formula, symmetry, system, method, remark, result
polar orthorhombic (Pca21) HfO2, -, "stress-free, uniform polarization reversal through the tetragonal structure", r2SCAN+rVV10, this method missed its lab check; real films switch at far lower fields, "intrinsic coercive field from the maximum slope of the switching path, forward 19.5 MV/cm; Ec,int from the path's maximum slope, backward direction 19.6 MV/cm"
Pt, Fm-3m, slip by 1/2[1-10] on (110), r2SCAN, not checked against measurements, "unstable stacking energy, atoms relaxed only perpendicular to the fault plane 549 mJ/m²; normalized displacement at the GSFE curve maximum, with atoms relaxed only normal to the fault plane 0.5; τ_max (relaxed only along the normal) 7.91 GPa"
an extra H atom in amorphous TiSi, -, "mean over cells, without zero-point energy", PBEsol on rescaled r2SCAN geometries, not checked against measurements; for H in metallic glasses such barriers are mostly above the measured ones; a learned potential made the glass, overall activation barrier per atom for permeation from H2 in the gas phase 0.46 eV; diffusion energy barrier 1.11 eV
F dopant at the O site of amorphous In-Zn-O with cation ratio In:Zn = 1:3, -, "charge -1, as a fluoride ion, with two electrons trapped near it, with F bonded to Zn at 2.06 Å, Zn at 2.09 Å, Zn at 2.18 Å", r2SCAN, "a learned potential made the glass; the ion has left its site, so it's more like an interstitial near a neutral vacancy; in a larger cell the conduction band may take its electrons", wavenumber of the highest harmonic normal mode of the defect in a frozen host 337 cm^-1; Bader charge of that F -0.81 e